{"compound": "ordered HgS₀.₅Se₀.₅", "space_group": "P3m1", "method": "PBEsol+D3", "remark": "doubtful", "shear modulus (Hill average) [GPa]": 8.07, "Young's modulus (Hill average) [GPa]": 23.17, "elastic constant C11 [GPa]": 70.46, "elastic constant C12 [GPa]": 59.63, "elastic constant C13 [GPa]": 50.45, "elastic constant C33 [GPa]": 82.60}
{"compound": "ordered Cd₀.₇₅Zn₀.₂₅Se", "space_group": "Cm", "method": "Stillinger-Weber (force field)", "shear modulus (Hill average) [GPa]": 31.28, "Young's modulus (Hill average) [GPa]": 79.36}